Computed values

Formula, Space group, Case, Functional, Remark, Result
"In-Ga-Zn oxide (amorphous, 1:4:1 metal atomic ratio)", -, "O atom (neighbours Ga at 1.81 Å (which has 4 O), Zn at 1.98 Å (4 O), In at 2.08 Å (5 O)), defect-free, quenched sample 4, 1 eV broadening, energy scale calibrated to ZnO's measured peak", r²SCAN with half a core hole, such values missed their lab check; a learned potential made the glass, onset of the O K-edge absorption (where the cross-section reaches 0.25 Mb) 531.86 eV; centroid of the O K-edge absorption (over 528 to 548 eV) 539.12 eV; peak energy of the O K-edge absorption (1st of 4 peaks) 534.1 eV; peak energy of the O K-edge absorption (2nd of 4 peaks) 536.2 eV; peak energy of the O K-edge absorption (3rd of 4 peaks) 538.9 eV; peak energy of the O K-edge absorption (4th of 4 peaks) 543.5 eV
interstitial hydrogen just below the molybdenum (111) surface, -, "the most weakly bound atom of an adsorbed layer of 9.7 H atoms/nm² (5 per cell), with the others left on the surface, most stable site 2.15 to 4.3 Å deep", rev-vdW-DF2, -, "largest displacement of a host atom (in the cell, from all its H atoms together) 0.20 Å; strain energy of the host lattice (in the cell, from all its H atoms together) 0.46 eV"
bare InP(110), -, "etch step HCl(g) → Cl (on 1 In) + H (on 1 P) (HCl splitting its H-Cl bond, starting over In and P), 1.47 nm² cell", r²SCAN+rVV10, -, zero-point correction to the adsorption energy before reaction 0.03 eV; zero-point correction to the reaction energy (from the separated reactants to the product) 0.06 eV
am-Ga2O3, -, "O atom (bonded to 3 Ga; 3.12 Å from the defect) at an O vacancy (charge 0; the missing O was bonded to 3 Ga; nearest metals Ga at 1.5 Å, Ga at 1.6 Å, Ga at 2.1 Å, Ga at 3.2 Å and Ga at 3.4 Å)", HSE06 on r²SCAN geometries, such values missed their lab check; a learned potential made the glass, quadrupole coupling C_Q of ¹⁷O 5.18 MHz
thermal NiCl2–SiH3N(CH3)2 ALD of NiSi onto a NiSi(010) slab terminated by both Ni and Si (axes b < a < c), -, "doses: 10 Pa for 2 s then 100 Pa for 10 s, with 5 s purges", a mean-field microkinetic model on r²SCAN+rVV10//rev-vdW-DF2 (worse than guessing on published processes), "this model missed its lab check; growth may be false or begin too cold, as the functionals may put it too far downhill; growth from the precursor alone may be false; some by-products' volatility is assumed; saturation is unsure, as dense layers rebuild the surface; self-limited growth, off the film's composition, with solid C favoured; the amount may depend on the film's assumed reach", net Ni growth per cycle (200 °C) 20 atoms/nm²; net Si growth per cycle (200 °C) 40 atoms/nm²; net Ni growth per cycle (300 °C) 22 atoms/nm²; net Si growth per cycle (300 °C) 45 atoms/nm²
gaseous Hf(CH2SiMe3)Cl3, -, name: trichloro(trimethylsilylmethyl)hafnium, G0W0@ωB97X-D3(BJ)//ωB97X-D3(BJ), not checked against measurements, "binding energy of occupied level 13 (counted from the highest, with levels of like energy grouped) 15.8 eV; binding energy of occupied level 14 (counted from the highest, with levels of like energy grouped) 21.4 eV; binding energy of occupied level 15 (counted from the highest, with levels of like energy grouped) 22.2 eV; binding energy of occupied level 16 (counted from the highest, with levels of like energy grouped) 23.2 eV; binding energy of occupied level 17 (counted from the highest, with levels of like energy grouped) 24.6 eV"
single Mo-for-Co substitution 3.8 Å under the mixed Co–Si termination of CoSi2(110), -, -, rev-vdW-DF2, "metastable, as the impurity lies lower away from the site", height of Mo above the clean surface's top atoms -3.25 Å; displacement of Mo from the lattice site 0.54 Å; distance from Mo to the nearest Si 2.48 Å; Bader charge of Mo 0.00 e; largest displacement of a host atom 0.75 Å
bixbyite (Ia-3) In2O3 with a hydroxylated (111) face carrying bridging OH at an areal density of 3.4 nm⁻², -, "O atom (in C4H13N2OSn; bonded to H and Sn) of the adsorbed product of the step O-Sn(NMe2)3* + H2O → O-Sn(NMe2)2(OH)* + HNMe2 (earlier: Sn(NMe2)4 binds at O-H and loses NMe2 as HNMe2), coverage 0.56 per nm²", HSE06 ΔSCF on r²SCAN+rVV10 geometries, "its lab check passed, but had no case like this; the product may have lower forms", "core-level O 1s binding energy (from the vacuum level of the adsorbate-free surface, calibrated to one measured line) 535.06 eV; core-level O 1s binding-energy shift (relative to the substrate's own line) 1.23 eV"
"In-Ga-Zn oxide (amorphous, 3:1:1 metal atomic ratio)", -, "In atom (bonded to 6 O; to 5 O without the defect; 3.29 Å from the defect) at an O vacancy holding one H (charge +1; as H on metal; the missing O was bonded to 2 In and 2 Zn; nearest metals Zn at 1.5 Å, In at 2.2 Å, In at 2.3 Å, Zn at 2.3 Å and Zn at 3.4 Å)", HSE06 on r²SCAN geometries, "such values missed their lab check, which had only other elements; a learned potential made the glass", quadrupole coupling C_Q of ¹¹⁵In 293 MHz
"OH/NH-terminated β-Si3N4(0001) (6.0 OH/nm², 6.0 NH/nm²)", -, "etch step (*N)2(*NH)SiF + HF(g) + HF(g) → (*N)(*NH)SiF2 + *NH + HF(g) (HF breaking the Si-N back bond (to *N), with a second HF as the proton's relay), 1.50 nm² cell", r²SCAN+rVV10, "this method missed its lab check on barriers; the surface is metastable, as it has a lower form", activation barrier (from the adsorbed state) 1.20 eV
amorphous GeO2, -, one H2O molecule, r²SCAN+rVV10, "not checked against measurements; a learned potential made the glass; in some cells what the saddle joins is unconfirmed, or one of the path's saddles is unconfirmed, so the barrier may be too low, or a lower path may be missing, or the gas only turns or shifts at the saddle", "barrier to permeation (highest point of the easiest path through the glass, relative to the free gas, median over 5 cells) -0.20 eV; barrier to permeation with zero-point energy (highest point of the easiest path through the glass, relative to the free gas, median over 5 cells) -0.10 eV; barrier to diffusion (highest point of the easiest path through the glass, relative to the lowest site, median over 5 cells) 0.73 eV; barrier to diffusion with zero-point energy (highest point of the easiest path through the glass, relative to the lowest site, median over 5 cells) 0.70 eV"
the reaction SiH3CH3* → CH3* + SiH3* on Si-terminated tetragonal MoSi2(112) precovered with 2.4 (CH3)3CN per nm², -, 1.65 nm² cell, rev-vdW-DF2, not checked against measurements, reaction energy (each species adsorbed separately) -0.43 eV
an O vacancy near the interface of HfSiO4 on Si(001), -, "4.4 Å into the amorphous HfSiO4 from interface 2, the lower (001) face of Si against HfSiO4, at a site bonded to 1 Hf + 2 Si", TASK, one site in one model; shallow levels aren't counted; includes a wider rearrangement of the stack, stable charge across the gap of Si 0.00 e
gaseous BF2Br, -, name: bromodifluoroborane, binary-encounter-Bethe (BEB) theory on G0W0 levels//ωB97X-D3(BJ), this method missed its lab check, peak total electron-impact ionization cross section 7.39 Å²
Ga-Zn-O in the amorphous phase (Ga:Zn at. ratio 1:1), -, "O atom (bonded to 1 Ga and 3 Zn; 3.32 Å from the defect) at an O vacancy holding one H (charge -1; as H on metal; the missing O was bonded to 2 Ga and 1 Zn; nearest metals Zn at 1.7 Å, Ga at 1.9 Å, Zn at 2.5 Å, Zn at 3.0 Å and Ga at 3.1 Å)", DFT (r2SCAN), such values missed their lab check; a learned potential made the glass; metals trap two of the electrons; includes a lasting rearrangement of the glass, quadrupole coupling C_Q of ¹⁷O 3.31 MHz; field-gradient asymmetry η 0.83
IrSi, "Pnma, no. 62", Co interstitial, DFT (r2SCAN), -, Bader charge of Co -0.60 e; magnetic moment of Co 0.77 μB; relaxation volume 9.8 Å³; shortest Co-Si distance 2.16 Å; shortest Co-Ir distance 2.54 Å
one hydrogen atom introduced into the amorphous Ta50Si20N30 structure, -, "in one cell, at the most stable site, with nearby atoms Ta 1.91, Ta 1.97, Ta 2.00, Ta 2.05 Å away", DFT (r2SCAN), a learned potential made the glass, vibrational frequency of H in the fixed host (lowest of three modes) 956 cm⁻¹; vibrational frequency of H in the fixed host (middle of three modes) 1154 cm⁻¹; vibrational frequency of H in the fixed host (highest of three modes) 1396 cm⁻¹
"C dangling bond (backed by three C, a C on a Si site of the top layer) with added NH2 near the interface of SiO2 on the polar faces of 4H-SiC (model 4)", -, "1.1 Å into the 4H-SiC from interface 1, the Si face, (0001), of 4H-SiC against SiO2", DFT (r2SCAN), one site in one model; its depth differs with its charge; this method missed its lab check, N-H bond length (charge state 0) 1.010 Å; harmonic N-H stretch wavenumber (charge state 0) 3574 cm-1; anharmonic N-H stretch wavenumber (charge state 0) 3431 cm-1; harmonic N-D stretch wavenumber (charge state 0) 2612 cm-1; anharmonic N-D stretch wavenumber (charge state 0) 2535 cm-1
amorphous InGaZnO4 cooled from the melt at 3 K/ps, -, "H atom (neighbours Zn at 1.74 Å (which has 3 O), In at 1.88 Å (4 O); nearest O at 2.88 and 2.92 Å) at an O vacancy holding one H (charge +1; as H on metal; the missing O was bonded to 1 In, 1 Ga and 1 Zn; nearest metals Zn at 1.8 Å, In at 2.0 Å, Ga at 2.5 Å, Ga at 3.3 Å and In at 3.7 Å)", LAK on r²SCAN geometries, "such values missed their lab check, which had only other elements; a learned potential made the glass", quadrupole coupling C_Q of ²H 0.075 MHz; field-gradient asymmetry η 0.01
gas-phase abstraction Sc(Me-amd)Cp2 + H → Sc(CH3NC(CH3)NCH2)Cp2 + H2, -, "Me-amd: N,N'-dimethylacetamidinate", ωB97M-V//ωB97X-D3(BJ), -, Eckart tunneling factor at the highest transition state (100 °C) 2; Eckart tunneling factor at the highest transition state (200 °C) 1.5; Eckart tunneling factor at the highest transition state (300 °C) 1.3; Eckart tunneling factor at the highest transition state (400 °C) 1.2
H-covered Ge(110) with one adatom bound to each topmost Ge, -, "etch step (*Ge)(*GeH)GeF2 → the surface without it + GeF2(g) (GeF2 leaving; once the site has reacted with 1 HF), 1.36 nm² cell", r²SCAN+rVV10, "its k-points omit Γ, so the gap may be too wide", "highest occupied level of the slab (before the step, relative to vacuum) -5.24 eV; lowest unoccupied level of the slab (before the step, relative to vacuum) -3.19 eV; highest occupied level of the slab (after the step, with any gaseous product gone, relative to vacuum) -5.02 eV"
ZnSe (F-43m) with Li on 3.12% of the Zn sites (6.9×10²⁰ cm⁻³), -, "periodic array of neutral dopants, at the undoped r2SCAN lattice, no spin-orbit coupling", HSE06 on r²SCAN geometries, this method missed its lab check, calculated change in the band gap on doping (between the host-like band edges) 0.035 eV
ZrC, Fm-3m, Ni migration by the interstitial mechanism, PBEsol on r²SCAN geometries, not checked against measurements, migration barrier (in all three dimensions) 1.04 eV; solution energy at the highest saddle (against bulk Ni) 5.37 eV
bare Cu2O(111), -, "reaction Si2Cl6 → SiCl3* + SiCl3* (dissociative adsorption; SiCl3 = trichlorosilyl), 1.24 nm² cell", HSE06-D3(BJ)//r²SCAN+rVV10, other bonds change too, "calculated gap of the thin slab with its surface states (after the step, with any gaseous product gone) 1.14 eV; highest occupied level of the slab (after the step, with any gaseous product gone, relative to vacuum) -5.99 eV; lowest unoccupied level of the slab (after the step, with any gaseous product gone, relative to vacuum) -4.85 eV"